an isolated pair of neutral Cl and Sc atoms, lowest electronic state found | scalar-relativistic r2SCAN | energy of the next electron configuration found above the lowest at 0.15 Å separation: 0.49 eV | energy of the next electron configuration found above the lowest at 0.2 Å separation: 0.02 eV | energy of the next electron configuration found above the lowest at 0.25 Å separation: 0.22 eV | energy of the next electron configuration found above the lowest at 0.3 Å separation: 0.77 eV | energy of the next electron configuration found above the lowest at 0.35 Å separation: 0.19 eV | energy of the next electron configuration found above the lowest at 0.4 Å separation: 0.87 eV
an isolated pair of neutral Co and Se atoms, lowest electronic state found | scalar-relativistic r2SCAN | energy of the next electron configuration found above the lowest at 1 Å separation: 0.20 eV | energy of the next electron configuration found above the lowest at 1.1 Å separation: 0.98 eV | energy of the next electron configuration found above the lowest at 1.2 Å separation: 0.18 eV | energy of the next electron configuration found above the lowest at 1.3 Å separation: 0.09 eV | energy of the next electron configuration found above the lowest at 1.4 Å separation: 0.31 eV | energy of the next electron configuration found above the lowest at 1.5 Å separation: 0.62 eV
free pair of neutral molybdenum and technetium atoms, energetically lowest electronic state obtained | scalar-relativistic r2SCAN | energy of the next electron configuration found above the lowest at 0.8 Å separation: 0.40 eV | energy of the next electron configuration found above the lowest at 0.9 Å separation: 0.27 eV | energy of the next electron configuration found above the lowest at 1 Å separation: 0.21 eV | energy of the next electron configuration found above the lowest at 1.1 Å separation: 0.14 eV | energy of the next electron configuration found above the lowest at 1.2 Å separation: 0.01 eV | energy of the next electron configuration found above the lowest at 1.3 Å separation: 0.21 eV
an isolated pair of neutral Co and Os atoms, lowest electronic state found | scalar-relativistic r2SCAN | energy of the next electron configuration found above the lowest at 1.5 Å separation: 0.05 eV | energy of the next electron configuration found above the lowest at 1.6 Å separation: 0.38 eV | energy of the next electron configuration found above the lowest at 1.8 Å separation: 0.64 eV | energy of the next electron configuration found above the lowest at 2 Å separation: 0.35 eV
free pair of neutral scandium and iridium atoms, energetically lowest electronic state obtained | scalar-relativistic r2SCAN | energy of the next electron configuration found above the lowest at 0.3 Å separation: 0.44 eV | energy of the next electron configuration found above the lowest at 0.35 Å separation: 0.63 eV | energy of the next electron configuration found above the lowest at 0.4 Å separation: 0.83 eV | energy of the next electron configuration found above the lowest at 0.45 Å separation: 0.75 eV | energy of the next electron configuration found above the lowest at 0.5 Å separation: 0.01 eV | energy of the next electron configuration found above the lowest at 0.6 Å separation: 0.88 eV
free pair of neutral krypton and iridium atoms, energetically lowest electronic state obtained | scalar-relativistic r2SCAN | energy of the next electron configuration found above the lowest at 0.35 Å separation: 0.12 eV | energy of the next electron configuration found above the lowest at 0.4 Å separation: 0.50 eV | energy of the next electron configuration found above the lowest at 1 Å separation: 0.05 eV | energy of the next electron configuration found above the lowest at 1.5 Å separation: 0.96 eV | energy of the next electron configuration found above the lowest at 1.6 Å separation: 0.43 eV | energy of the next electron configuration found above the lowest at 1.8 Å separation: 0.26 eV
free pair of neutral nitrogen and yttrium atoms, energetically lowest electronic state obtained | scalar-relativistic r2SCAN | energy of the next electron configuration found above the lowest at 0.8 Å separation: 0.13 eV | energy of the next electron configuration found above the lowest at 0.9 Å separation: 0.54 eV | energy of the next electron configuration found above the lowest at 1 Å separation: 0.71 eV | energy of the next electron configuration found above the lowest at 1.1 Å separation: 0.97 eV | energy of the next electron configuration found above the lowest at 1.5 Å separation: 0.92 eV
an isolated pair of neutral Ar and Mn atoms, lowest electronic state found | scalar-relativistic r2SCAN | energy of the next electron configuration found above the lowest at 2.2 Å separation: 0.95 eV
free pair of neutral iron and zirconium atoms, energetically lowest electronic state obtained | scalar-relativistic r2SCAN | energy of the next electron configuration found above the lowest at 1.3 Å separation: 0.72 eV | energy of the next electron configuration found above the lowest at 1.4 Å separation: 0.75 eV | energy of the next electron configuration found above the lowest at 1.5 Å separation: 0.83 eV | energy of the next electron configuration found above the lowest at 1.6 Å separation: 0.95 eV
free pair of neutral tungsten and iridium atoms, energetically lowest electronic state obtained | scalar-relativistic r2SCAN | energy of the next electron configuration found above the lowest at 0.45 Å separation: 0.80 eV | energy of the next electron configuration found above the lowest at 0.5 Å separation: 0.88 eV | energy of the next electron configuration found above the lowest at 0.6 Å separation: 0.31 eV | energy of the next electron configuration found above the lowest at 0.7 Å separation: 0.24 eV | energy of the next electron configuration found above the lowest at 0.8 Å separation: 0.39 eV | energy of the next electron configuration found above the lowest at 0.9 Å separation: 0.37 eV
free pair of neutral vanadium and zinc atoms, energetically lowest electronic state obtained | scalar-relativistic r2SCAN | energy of the next electron configuration found above the lowest at 1.6 Å separation: 0.55 eV | energy of the next electron configuration found above the lowest at 1.8 Å separation: 0.08 eV | energy of the next electron configuration found above the lowest at 2 Å separation: 0.16 eV | energy of the next electron configuration found above the lowest at 2.2 Å separation: 0.22 eV | energy of the next electron configuration found above the lowest at 2.4 Å separation: 0.20 eV
free pair of neutral argon and gallium atoms, energetically lowest electronic state obtained | scalar-relativistic r2SCAN | energy of the next electron configuration found above the lowest at 3 Å separation: 0.44 eV | energy of the next electron configuration found above the lowest at 3.25 Å separation: 0.26 eV
an isolated pair of neutral Ca and Tl atoms, lowest electronic state found | scalar-relativistic r2SCAN | energy of the next electron configuration found above the lowest at 0.9 Å separation: 0.01 eV | energy of the next electron configuration found above the lowest at 1 Å separation: 0.38 eV | energy of the next electron configuration found above the lowest at 1.1 Å separation: 0.44 eV | energy of the next electron configuration found above the lowest at 1.2 Å separation: 0.34 eV | energy of the next electron configuration found above the lowest at 1.3 Å separation: 0.18 eV | energy of the next electron configuration found above the lowest at 1.4 Å separation: 0.04 eV
free pair of neutral chlorine and hafnium atoms, energetically lowest electronic state obtained | scalar-relativistic r2SCAN | energy of the next electron configuration found above the lowest at 1.4 Å separation: 0.71 eV | energy of the next electron configuration found above the lowest at 1.5 Å separation: 0.82 eV | energy of the next electron configuration found above the lowest at 1.6 Å separation: 0.70 eV | energy of the next electron configuration found above the lowest at 1.8 Å separation: 0.54 eV | energy of the next electron configuration found above the lowest at 2 Å separation: 0.41 eV
free pair of neutral neon and tin atoms, energetically lowest electronic state obtained | scalar-relativistic r2SCAN | energy of the next electron configuration found above the lowest at 0.4 Å separation: 0.28 eV | energy of the next electron configuration found above the lowest at 0.45 Å separation: 0.53 eV | energy of the next electron configuration found above the lowest at 0.8 Å separation: 0.63 eV | energy of the next electron configuration found above the lowest at 0.9 Å separation: 0.08 eV | energy of the next electron configuration found above the lowest at 2.4 Å separation: 0.69 eV | energy of the next electron configuration found above the lowest at 2.6 Å separation: 0.45 eV
free pair of neutral arsenic and palladium atoms, energetically lowest electronic state obtained | scalar-relativistic r2SCAN | energy of the next electron configuration found above the lowest at 0.3 Å separation: 0.75 eV | energy of the next electron configuration found above the lowest at 0.5 Å separation: 0.74 eV | energy of the next electron configuration found above the lowest at 0.8 Å separation: 0.58 eV | energy of the next electron configuration found above the lowest at 0.9 Å separation: 0.75 eV | energy of the next electron configuration found above the lowest at 1 Å separation: 0.44 eV | energy of the next electron configuration found above the lowest at 1.2 Å separation: 0.86 eV
free pair of neutral chlorine and yttrium atoms, energetically lowest electronic state obtained | scalar-relativistic r2SCAN | energy of the next electron configuration found above the lowest at 1.8 Å separation: 0.51 eV | energy of the next electron configuration found above the lowest at 2 Å separation: 0.36 eV | energy of the next electron configuration found above the lowest at 2.2 Å separation: 0.20 eV
free pair of neutral nitrogen and manganese atoms, energetically lowest electronic state obtained | scalar-relativistic r2SCAN | energy of the next electron configuration found above the lowest at 1.3 Å separation: 0.24 eV | energy of the next electron configuration found above the lowest at 1.4 Å separation: 0.17 eV
free pair of neutral chromium and barium atoms, energetically lowest electronic state obtained | scalar-relativistic r2SCAN | energy of the next electron configuration found above the lowest at 1.5 Å separation: 0.63 eV | energy of the next electron configuration found above the lowest at 1.6 Å separation: 0.72 eV | energy of the next electron configuration found above the lowest at 1.8 Å separation: 0.07 eV | energy of the next electron configuration found above the lowest at 2 Å separation: 0.37 eV | energy of the next electron configuration found above the lowest at 2.2 Å separation: 0.58 eV | energy of the next electron configuration found above the lowest at 2.4 Å separation: 0.44 eV
free pair of neutral fluorine and antimony atoms, energetically lowest electronic state obtained | scalar-relativistic r2SCAN | energy of the next electron configuration found above the lowest at 0.4 Å separation: 0.58 eV | energy of the next electron configuration found above the lowest at 0.45 Å separation: 0.32 eV | energy of the next electron configuration found above the lowest at 0.5 Å separation: 0.87 eV | energy of the next electron configuration found above the lowest at 0.8 Å separation: 0.87 eV | energy of the next electron configuration found above the lowest at 0.9 Å separation: 0.01 eV
free pair of neutral nickel and tin atoms, energetically lowest electronic state obtained | scalar-relativistic r2SCAN | energy of the next electron configuration found above the lowest at 1.3 Å separation: 0.14 eV | energy of the next electron configuration found above the lowest at 1.4 Å separation: 0.42 eV | energy of the next electron configuration found above the lowest at 1.5 Å separation: 0.08 eV | energy of the next electron configuration found above the lowest at 1.6 Å separation: 0.40 eV | energy of the next electron configuration found above the lowest at 1.8 Å separation: 0.73 eV | energy of the next electron configuration found above the lowest at 2 Å separation: 0.57 eV
free pair of neutral strontium and bismuth atoms, energetically lowest electronic state obtained | scalar-relativistic r2SCAN | energy of the next electron configuration found above the lowest at 0.45 Å separation: 0.63 eV | energy of the next electron configuration found above the lowest at 0.5 Å separation: 0.37 eV | energy of the next electron configuration found above the lowest at 0.6 Å separation: 0.55 eV | energy of the next electron configuration found above the lowest at 0.7 Å separation: 0.46 eV | energy of the next electron configuration found above the lowest at 1.1 Å separation: 0.87 eV | energy of the next electron configuration found above the lowest at 1.2 Å separation: 0.50 eV
an isolated pair of neutral Na and Cd atoms, lowest electronic state found | scalar-relativistic r2SCAN | energy of the next electron configuration found above the lowest at 0.25 Å separation: 0.98 eV | energy of the next electron configuration found above the lowest at 0.3 Å separation: 0.77 eV | energy of the next electron configuration found above the lowest at 0.35 Å separation: 0.85 eV | energy of the next electron configuration found above the lowest at 0.5 Å separation: 0.03 eV | energy of the next electron configuration found above the lowest at 0.7 Å separation: 0.24 eV | energy of the next electron configuration found above the lowest at 0.8 Å separation: 0.26 eV
free pair of neutral sodium and platinum atoms, energetically lowest electronic state obtained | scalar-relativistic r2SCAN | energy of the next electron configuration found above the lowest at 0.3 Å separation: 0.30 eV | energy of the next electron configuration found above the lowest at 0.35 Å separation: 0.79 eV | energy of the next electron configuration found above the lowest at 0.4 Å separation: 0.20 eV | energy of the next electron configuration found above the lowest at 0.6 Å separation: 0.61 eV | energy of the next electron configuration found above the lowest at 0.7 Å separation: 0.11 eV | energy of the next electron configuration found above the lowest at 0.8 Å separation: 0.39 eV